Computed values

* clean alpha-Al2O3 (0001), ordered monolayer of the phosphonic acid C4H11O3P (R-PO(OH)2 → RPO3H* + H*, R = butyl, H* on a surface anion): BEEF-vdW on rev-vdW-DF2 geometries (remark: not checked against measurements; a small difference, which magnifies errors; at one density or more, protons moved, so the layer isn't quite the equation's product; at one density or more, includes a rearrangement of the surface) reaction energy ΔEr per molecule inserted into the monolayer (from 2.56 to 3.41 molecules/nm², negative if downhill) -0.5 eV, reaction energy ΔEr per molecule inserted into the monolayer (from 3.41 to 5.11 molecules/nm², negative if downhill) -2.3 eV